Calculated properties

Task: estimate the PBE0-D3(BJ)//ωB97X-D3(BJ) result for gaseous GaMe2(CH2Ph) (name: (benzyl)dimethylgallium) (remark: not checked against measurements).
Answer: IP_ad 7.28 eV, EA (adiabatic) 0.24 eV and negative-ion vertical detachment energy 0.96 eV

Task: estimate the ωB97M-V//ωB97X-D3(BJ) result for gaseous Zr(CH2SiMe3)Cl2 (name: dichloro(trimethylsilylmethyl)zirconium) (remark: not checked against measurements).
Answer: IP_ad (cation rearranges during geometry optimization) 5.95 eV

Task: estimate the PBE0-D3(BJ)//ωB97X-D3(BJ) result for gaseous tBu (name: tert-butyl radical).
Answer: IP_ad 6.75 eV

Q: What does ωB97M-V//ωB97X-D3(BJ) give for gaseous CH3CFCF3 (remark: not checked against measurements)?
A: The IP_ad is 8.44 eV.

Task: estimate the CCSD(T)//ωB97X-D3(BJ) result for gaseous NMe2 (name: dimethylaminyl radical) (remark: a ground state's spin is unsure; the ion is taken intact, though it has a lower isomer).
Answer: IP_ad 8.94 eV

Q: What does B2GP-PLYP-D3(BJ)//ωB97X-D3(BJ) give for gaseous CHClBr2 (name: dibromochloromethane) (remark: not checked against measurements)?
A: The IP_ad (cation rearranges during geometry optimization) is 10.11 eV, the adiabatic electron affinity (optimised anion fragmented but still loosely held together) is 1.27 eV and the anion vertical detachment energy (anion consists of loosely bound fragments) is 3.79 eV.

Q: What does B2GP-PLYP-D3(BJ)//ωB97X-D3(BJ) give for gaseous MoCl4(OiPr) (name: tetrachloro(isopropoxo)molybdenum) (remark: not checked against measurements; the ion is at best metastable)?
A: The IP_ad is 8.07 eV.

Q: What does ωB97M-V//ωB97X-D3(BJ) give for gaseous SnCl(thf) (name: chloro(tetrahydrofuran)tin) (remark: not checked against measurements)?
A: The IP_ad is 5.88 eV.